## bare rutile TiO2(110), ordered monolayer of the thiol C11H24S (R-SH → RS* + H*, R = undecyl, H* on a surface anion), 5.23 molecules per nm², 2 per cell
r²SCAN+rVV10 on rev-vdW-DF2 geometries results
remark: not checked against measurements; sensitive to the slab's thickness; not every molecule is bonded to the surface; protons moved, so the layer isn't quite the equation's product
per-molecule reaction energy ΔEr (from the uncoated surface and gaseous reactant, ΔEr < 0 favorable): -1.54 eV

## bare wurtzite ZnO(10-10), ordered monolayer of the thiol C12H10S (R-SH → RS* + H*, R = biphenyl-4-yl, H* on a surface anion), 2.98 molecules per nm², 1 per cell
rev-vdW-DF2 results
remark: this kind of calculation missed its lab check; such changes were mostly too negative
work function shift relative to the uncoated surface, from the vacuum potential step in the absence of band bending: -0.71 eV

## reaction Ir(EtCp)(chd)* → Ir(cyclo[CH2CHCHCHCHCH])(EtCp)* + H* on Ir(211) precovered with 7.7 NH per nm², 1.82 nm² cell, chd: 1,3-cyclohexadiene
harmonic transition-state theory on rev-vdW-DF2 results
remark: this method missed its lab check on clean surfaces' barriers; may be too fast, as any rise to the separated fragments isn't counted
log10 γ (reaction probability per gas-phase collision with the surface, no blocking by the layer, 300 °C): 0.0

## amorphous In-Ga oxide (In:Ga = 1:5), O atom (bonded to 4 Ga; 3.71 Å from the defect) at an O vacancy holding two H (charge 0; as two H on metals; the missing O was bonded to 3 Ga; nearest metals Ga at 2.0 Å, Ga at 2.1 Å, Ga at 2.5 Å, Ga at 3.4 Å and In at 3.5 Å)
LAK on r²SCAN geometries results
remark: such values missed their lab check; a learned potential made the glass
C_Q(¹⁷O): 2.95 MHz

## a-InGaZnO₄ surface at a coverage of 6.9 OH/nm², band of the C-N stretch of NH bonded to C and Si (mixed with the rock of CH3 bonded to C; Si-N stretch of NH bonded to C and Si; one mode per cell) at the reacting site before the step O-SiH2(NHtBu)* + H2O → O-SiH2(OH)* + tBuNH2 (earlier: SiH2(NHtBu)2 binds at O-H and loses NHtBu as tBuNH2), 1.2 nm² cell
PBEsol results
remark: such values missed their lab check in r2SCAN+rVV10; one small patch, and a learned potential made the glass
harmonic vibrational frequency: 979 cm⁻¹

## non-crystalline GeS₂, reaction Ge-S + NH3 → Ge-NH2 + H-S of one molecule with one Ge-S bond, at one 2.15 Å bond picked for a low transition state, with the attacked Ge bonded to 3 S, and the leaving S to 2 Ge at an angle of 105° to the bond
r²SCAN+rVV10 results
remark: this method missed its lab check on reaction energies; a learned potential made the glass; other bonds change too; includes a settling of the glass itself
ΔE_rxn (vs. free molecule + empty glass, negative = favourable): -0.91 eV

## hexagonal La2O3 (P-3m1), Al on La's site next to Hf on La's site, in its lowest form at each charge
DD-r²SCAN results
remark: not checked against measurements
ε(-/+) − Ev: 5.32 eV
pressure coefficient of ε(+1/-1) − EV: 10 meV/GPa
pressure coefficient of the (+1/-1) transition level relative to the conduction band, as depth below the CBM: -7 meV/GPa

## ZrHfO₄ (P2₁), interstitial argon atom (Arᵢ), an ordered alloy, in the growth that favours it most, with chemical potentials relative to the elements of 0 eV for Ar
r²SCAN with HSE06 band edges results
remark: a lower state may be missing; the guest may have taken a host atom's site; not checked against measurements
formation energy at the VBM for charge state +2: 3.72 eV

## reaction TaCp(NH)* → Ta(NH)* + (Cp)* on N-terminated ε-TaN(10-11)
RPBE//rev-vdW-DF2 results
remark: this method puts whole depositions too far uphill
reaction energy at infinite separation of the adsorbed species: 1.29 eV

## wurtzite AlN (P6₃mc), scandium at the aluminum position complexed with a nitrogen-site vacancy (Sc_Al–V_N), charge +1, atom: Al with 3 N at 1.85 to 1.88 Å, 1.9 Å from the defect
r²SCAN ΔSCF results
remark: such values missed their lab check, which had only other elements
change in aluminum 2p binding energy from its perfect-crystal value: 0.59 eV
initial-state contribution to the Al 2p core-level shift relative to the perfect crystal: 1.01 eV
core-hole screening component of the aluminum 2p XPS chemical shift vs. the defect-free crystal: -0.42 eV

## rhombohedral LaAlO3 (R-3c), Ge migration by the interstitial mechanism, path: the lowest for long-range travel, charge 0
PBEsol results
remark: rough, as the host's stress is far from linear; depends on the cell's size; a rival form or path lies close; not checked against measurements
lowest principal component of the activation elastic dipole tensor, transition state minus the orientation average of the ground state (positive if the crystal expands): 4.9 eV
intermediate principal value of the saddle-point elastic dipole tensor relative to the orientation-averaged ground state (positive = expansive): 10.7 eV
largest principal value of the saddle-point elastic dipole tensor relative to the orientationally averaged ground-state dipole tensor (positive for lattice expansion): 32.0 eV

## amorphous In-Ga-Zn oxide (In:Ga:Zn = 2:1:2), O atom (bonded to 2 In, 1 Ga and 1 Zn; 3.23 Å from the defect) at interstitial H (charge +1; as a hydroxyl; nearest metals Zn at 2.5 Å, Zn at 2.6 Å, In at 2.8 Å, In at 2.8 Å and In at 3.2 Å)
r2SCAN results
remark: not checked against measurements; a learned potential made the glass; includes a lasting rearrangement of the glass; without the cell's charged background, about 0.2 eV higher per unit of positive charge; with the core hole its sign may differ
initial-state chemical shift of the O 1s binding energy from its mean in the defect-free film: 0.05 eV
initial-state O 1s core-level binding energy shift relative to the same atom in the defect-free structure: 0.03 eV

## TaN(001)/a-HfO₂/TaN(001) MIM structure with 4.8 added oxygen atoms per nm², Ta atom (bonded to 1 O at 2.07 Å, 5 N at 2.16 to 2.33 Å and 1 Ta at 2.84 Å; bonded to the added O; 1.7 Å into the electrode from the electrode's outer plane) at interstitial O (3.2 Å into the electrode from the electrode's outer plane) in a stack
PBEsol ΔSCF on r²SCAN geometries results
remark: atoms' shifts narrowly missed their lab check; one small model of the interface; the stack has a lower, rebuilt form; includes a wider rearrangement of the stack
Ta 4f binding energy relative to gas-phase TaF₅ (solid referenced to the Fermi level, gas to the vacuum level): -11.65 eV
Ta 4f BE shift vs. the mean BE inside the defect-free electrode: -0.26 eV
tantalum 4f chemical shift excluding final-state screening, referred to the average photoemission line inside the electrode when the defect is not present: -0.31 eV
Ta 4f BE shift due to core-hole screening, relative to the mean line inside the electrode with the defect absent: 0.05 eV

## BH₂OC(CH₃)(CHC(CH₃)(O))* → BHOC(CH₃)(CHC(CH₃)(O))* + H* on Mo(111)
harmonic transition-state theory on rev-vdW-DF2 results
remark: this method missed its lab check on barriers; a lower, chelated state may have been missed
200 °C forward rate constant, log10(k/s⁻¹): 13.0
300 °C forward rate constant, log10(k/s⁻¹): 13.1
400 °C forward rate constant, log10(k/s⁻¹): 13.1

## alpha-quartz GeO2 (P3121), N on O's site next to Y on Ge's site, charge +1, spin 1/2, about C1 symmetry, nucleus: Ge with 4 O at 1.70 to 1.84 Å, 2.73 Å from the atom with the most spin
PBEsol on HSE06 geometries results
remark: a lower, rearranged state exists
CQ(⁷³Ge): -33.5 MHz
N↑ − N↓ in the atom's Voronoi cell: 0.003 electrons

## Ru (P63/mmc), interstitial S, under 1 bar each of H2S and H2, if no compound forms
r²SCAN+rVV10 on rescaled r²SCAN geometries results
remark: not checked against measurements; the small cell strains the interstitial, raising its energy
common logarithm of the equilibrium S-to-host atom ratio in solid solution at 100 °C: -58.4
common logarithm of the equilibrium S-to-host atom ratio in solid solution at 400 °C: -33.8
common logarithm of the equilibrium S-to-host atom ratio in solid solution at 800 °C: -22.2

## β-Si₃N₄(0001) slab with 6.0 NH₂ and 6.0 NH surface sites per nm², reaction N-H* + Al2Me6 → N-Al2Me5* + CH4 (first ligand exchange), 1.50 nm² cell
transition-state theory on HSE06-D3(BJ)//r²SCAN+rVV10 with a ωB97M-V cluster correction results
remark: r2SCAN+rVV10 missed its lab check on barriers; a lower path may exist
lg(k/s⁻¹) for passage over the barrier from the adsorbed state at 100 °C: -6.6
lg(k/s⁻¹) for passage over the barrier from the adsorbed state at 200 °C: -2.4
lg(k/s⁻¹) for passage over the barrier from the adsorbed state at 300 °C: 0.3
lg(k/s⁻¹) for passage over the barrier from the adsorbed state at 400 °C: 2.2

## amorphous GaZnO_x (Ga/Zn = 1/5), O atom (neighbours Zn at 2.00 Å (which has 4 O), Zn at 2.01 Å (4 O), Zn at 2.03 Å (4 O), Zn at 2.07 Å (4 O)), defect-free, quenched sample 1, 1 eV broadening, energy scale calibrated to ZnO's measured peak
LAK with a full core hole on r²SCAN geometries results
remark: such values missed their lab check; a learned potential made the glass
oxygen K-edge XAS onset (0.25 Mb cross-section threshold): 531.50 eV
O K-edge absorption centroid position in the 528–548 eV window: 538.41 eV
O K-edge XAS peak position (1st of 2 peaks): 534.0 eV
energy of the 2nd of 2 maxima in the oxygen K-edge X-ray absorption spectrum: 537.3 eV

## aqueous conversion of [Y(C4H5O6)(H2O)6]²⁺ (dodecahedral, singlet, ligand bound by 1 alcohol OH and 1 carboxyl O, protonated at alcohol O, carboxyl O and coordinated alcohol O) to [Y(C4H5O6)(H2O)7]²⁺ (dodecahedral, singlet, ligand bound by 1 carboxyl O, protonated at alcohol O ×2 and carboxyl O), balanced by liquid water; ligand, in any protonation state: L-tartrate
ωB97M-V/SMD//B3LYP-D4 with no outer waters results
remark: not checked against measurements
standard free energy change ΔG° at 25 °C: 20.6 kJ/mol

## the gas-phase dissociative electron attachment e⁻ + FeCpMe(CO)2 → FeMe(CO)2⁻ + Cp
B2GP-PLYP-D3(BJ)//ωB97X-D3(BJ) results
remark: not checked against measurements; the double hybrid and the other functionals disagree
thermochemical threshold Eth(0 K): 3.21 eV

## monoclinic HfO₂, nitrogen at the oxygen position complexed with scandium at the hafnium position (N_O–Sc_Hf), charge -1, spin 1/2, on the O site with 4 Hf at a mean 2.20 Å, about C1 symmetry, nucleus: Sc with 6 O at 2.02 to 2.24 Å and 1 N at 2.53 Å, part of the defect, 2.53 Å from the atom with the most spin
PBEsol on HSE06 geometries results
remark: this charge is never the stable one
N↑ − N↓ in the atom's Voronoi cell: 0.027 electrons

## single Sb adatom on the Rh(111) surface
PBEsol results
remark: the same calculation in r2SCAN+rVV10 missed its lab check on barriers
Ed (hopping, easiest direction): 0.214 eV

## amorphous SiO2 of low density, reaction Si-O + H2 → Si-H + H-O of one molecule with one Si-O bond, at one 1.63 Å bond picked for a low transition state, with the attacked Si bonded to 4 O, and the leaving O to 2 Si at an angle of 125° to the bond
transition-state theory on r²SCAN+rVV10 results
remark: not checked against measurements; the glass is a bond-switching model; no tunnelling or back reaction
lg A at 25 °C (prefactor A in s⁻¹, incl. ZPVE contribution): 9.2
base-10 logarithm of the unimolecular rate constant in s⁻¹ for reaction of the pre-reactive complex at 400 °C: -6.4
base-10 logarithm of the per-bond reaction rate in s⁻¹ under equilibrium with the gas phase (p = 1 bar, T = 400 °C): -8.8
lg A at 400 °C (prefactor A in s⁻¹, incl. ZPVE contribution): 9.2
base-10 logarithm of the unimolecular rate constant in s⁻¹ for reaction of the pre-reactive complex at 900 °C: 0.1
base-10 logarithm of the per-bond reaction rate in s⁻¹ under equilibrium with the gas phase (p = 1 bar, T = 900 °C): -2.2

## outward diffusion of nitrogen at the Mo/Si-terminated tetragonal MoSi₂(110) surface, the most weakly bound atom of an adsorbed layer of 5.6 N atoms/nm² (3 per cell), with the others left on the surface, from its most stable site 2.15 to 4.3 Å deep to that up to 2.15 Å deep
RPBE on rescaled rev-vdW-DF2 geometries results
remark: not checked against measurements
zero-point-exclusive overall barrier height: 0.58 eV

## amorphous Nb2O5, reaction Nb-O + H2S → Nb-SH + H-O of one molecule with one Nb-O bond, at one 1.83 Å bond picked for a low product, with the attacked Nb bonded to 5 O, and the leaving O to 2 Nb at an angle of 109° to the bond
PBE0-D3(BJ) on r²SCAN+rVV10 geometries results
remark: barely checked against measurements; a learned potential made the glass; probably about 0.2 eV too low, to judge by coupled cluster on molecules; the search is unsure in glasses with a metal; the attacked bond doesn't fully break
barrier height ΔE‡ relative to the infinitely separated molecule and glass: 0.21 eV
ETS − E(lowest state of the molecule beside the bond): 0.48 eV

## Pd₂Si (P6̄2m), Cu dissolved, rich limits set by the pure elements or spontaneous vacancies, ignoring other compounds
optB86b-vdW on r²SCAN geometries results
remark: not checked against measurements; this route is in doubt
equilibrium activation energy for diffusion by the interstitial mechanism, relative to its most stable site (Pd-rich limit): 2.61 eV
equilibrium activation energy for diffusion by the interstitial mechanism, relative to its most stable site (Si-rich limit): 2.40 eV

## TiN(111)/m-HfO₂(001)/TiN(111) stack with an interstitial F, 1.3 Å from the electrode's outer plane at interface 1, 6.3×10¹³ per cm²
PBEsol results
remark: one site in one model
ΔN_Bader of the electrode due to the defect (positive for electrons gained): -0.39
charge state of the F atom by Bader charge partitioning: -0.82 e

## M-phase (P21/c) ZrO₂ (001) film with 6 layers of metal ions and vacuum on both sides, 2×1 cell, bare, doped with 1 Ta for Zr and 1 N for O per 54 Å² cell, dopants in the outermost cation layer
r²SCAN+rVV10 results
remark: not checked against measurements
shortest tantalum–nitrogen distance: 2.00 Å
mean bond-vector change far from the dopant atoms: 0.00 Å

## wurtzite ZnO alloyed with Cd at 8.33% of the cation sites, (0001) film at +1% biaxial strain, one quasi-random Zn44Cd4O48 cell
r2SCAN results
remark: the same calculation in r2SCAN+rVV10 missed its lab check
ion-clamped dielectric constant perpendicular to c: 4.54
out-of-plane optical dielectric constant (parallel to c): 4.55

## amorphous InZnO_x (In/Zn = 1/3), hydroxyl's O at interstitial H (charge -1; with two electrons trapped on metals)
r2SCAN results
remark: such values missed their lab check; a learned potential made the glass; most sites may ionize in a larger cell; most sites include a lasting rearrangement of the glass; most sites are probably less stable than at charge +1
⟨abs(C_Q)⟩ of ¹⁷O over 7 sites bonded to 3 Zn: 5.13 MHz

## surface dissociation step CH₃CCH* + * → CH₃CC* + H* on Hf/N-terminated HfN(100)
optB88-vdW//rev-vdW-DF2 results
remark: not checked against measurements
reaction energy at infinite separation of the adsorbed species: -0.03 eV

## Ge(100)-(2×1):H with one H per dimer atom, etch step (*Ge)2(*GeH)GeH + Br(g) → (*Ge)2(*GeH)Ge• + HBr(g) (Br• taking H), 1.28 nm² cell
HSE06-D3(BJ)//r²SCAN+rVV10 results
remark: not checked against measurements; the path is probably at a poor site
E_des of the gaseous product: 0.34 eV